Simulation summary

With rev-vdW-DF2, we obtain for an ordered monolayer of the phosphonic acid C6H7O3P (R-PO(OH)2 → RPO3H* + H*, R = phenyl, H* on a surface anion) on bare α-Al2O3(1-102) (4.11 molecules per nm², 2 per cell) (remark: this kind of calculation missed its lab check; such changes were mostly too negative; protons moved, so the layer isn't quite the equation's product) a work function change upon coating (vacuum level shift, no band bending) of -0.78 eV. Calculations on an ordered monolayer of the carboxylic acid C8H8O2 (R-COOH → RCOO* + ½ H2, R = benzyl) on (111) face of bare rhodium (3.22 molecules per nm², 1 per cell) with BEEF-vdW on rev-vdW-DF2 geometries (remark: this kind of calculation missed its lab check; such changes were mostly too negative) yield a work function change upon coating of -1.02 eV. Calculations on an ordered monolayer of the phosphonic acid C8H19O3P (R-PO(OH)2 → RPO3H* + ½ H2, R = octyl) on (110) face of bare niobium (5.21 molecules per nm², 2 per cell) with rev-vdW-DF2 (remark: this kind of calculation missed its lab check; such changes were mostly too negative) yield a work function change upon coating of -2.52 eV. With optB88-vdW on rev-vdW-DF2 geometries, we obtain for an ordered monolayer of the alcohol C10H5F17O (R-OH → RO* + ½ H2, R = 1H,1H,2H,2H-perfluorodecyl) on bare Mo(110) (3.58 molecules per nm², 1 per cell) (remark: this kind of calculation missed its lab check; such changes were mostly too negative; noisy by about 0.05 eV) a work function change upon coating of 0.25 eV. Calculations on an ordered monolayer of the phosphonic acid C18H39O3P (R-PO(OH)2 → RPO3H* + H*, R = octadecyl, H* on a surface anion) on bare tetragonal SrTiO3(001), SrO-ended (2.2 molecules per nm², 2 per cell) with BEEF-vdW on rev-vdW-DF2 geometries (remark: this kind of calculation missed its lab check; such changes were mostly too negative; protons moved, so the layer isn't quite the equation's product; includes a rearrangement of the surface) yield a work function change upon coating (vacuum level shift, no band bending) of 2.05 eV. With BEEF-vdW on rev-vdW-DF2 geometries, we obtain for an ordered monolayer of the phosphonic acid C6H2F5O3P (R-PO(OH)2 → RPO3H* + H*, R = pentafluorophenyl, H* on a surface anion) on clean GaN(10-10) (4.06 molecules per nm², 2 per cell) (remark: this kind of calculation missed its lab check; such changes were mostly too negative; protons moved, so the layer isn't quite the equation's product) a work function change upon coating (vacuum level shift, no band bending) of 1.90 eV. Calculations on an ordered monolayer of the alkyne C8H6 (R-C≡CH → RCC* + ½ H2, R = phenyl) on (111) face of bare nickel (4.81 molecules per nm², 2 per cell) with optB88-vdW on rev-vdW-DF2 geometries (remark: this kind of calculation missed its lab check; such changes were mostly too negative; noisy by about 0.05 eV) yield a work function change upon coating of -1.41 eV. Calculations on an ordered monolayer of the carboxylic acid C19H38O2 (R-COOH → RCOO* + ½ H2, R = octadecyl) on (110) face of bare tungsten (4.72 molecules per nm², 1 per cell) with rev-vdW-DF2 (remark: this kind of calculation missed its lab check; such changes were mostly too negative; a carboxylate has bent over, and binds through its carbon too) yield a work function change upon coating of -1.18 eV. Calculations on an ordered monolayer of the thiol C6H5F9S (R-SH → RS* + H*, R = 1H,1H,2H,2H-perfluorohexyl, H* on a surface anion) on uncoated rutile-phase TiO2(110) (2.61 molecules per nm², 1 per cell) with rev-vdW-DF2 (remark: this kind of calculation missed its lab check; sensitive to the slab's thickness; such changes were mostly too negative) yield a work function change upon coating (vacuum level shift, no band bending) of 0.15 eV. With rev-vdW-DF2, we obtain for an ordered monolayer of the thiol C10H5F17S (R-SH → RS* + H*, R = 1H,1H,2H,2H-perfluorodecyl, H* on a surface anion) on bare β-Ga2O3(010) (1.46 molecules per nm², 1 per cell) (remark: this kind of calculation missed its lab check; such changes were mostly too negative) a work function change upon coating (vacuum level shift, no band bending) of -0.93 eV. Calculations on an ordered monolayer of the thiol C6H5F9S (R-SH → RS* + H*, R = 1H,1H,2H,2H-perfluorohexyl, H* on a surface anion) on bare monoclinic HfO2(001) (3.79 molecules per nm², 1 per cell) with BEEF-vdW on rev-vdW-DF2 geometries (remark: this kind of calculation missed its lab check; such changes were mostly too negative; the surface may rebuild to a lower form) yield a work function change upon coating (vacuum level shift, no band bending) of 0.43 eV. Calculations on an ordered monolayer of the alcohol C4H10O (R-OH → RO* + ½ H2, R = butyl) on (100) face of bare copper (3.94 molecules per nm², 1 per cell) with rev-vdW-DF2 (remark: this kind of calculation missed its lab check; such changes were mostly too negative) yield a work function change upon coating of -1.33 eV.